| crystal | space group | method | remark | mixing enthalpy with respect to R3m NiAgCu3 and R3m NiAlCu3 [meV/atom] |
|---|---|---|---|---|
| Ni3Al2AgCu9 | Cm | LDA | doubtful: it includes the strain energy of another functional's geometry | -24.39 |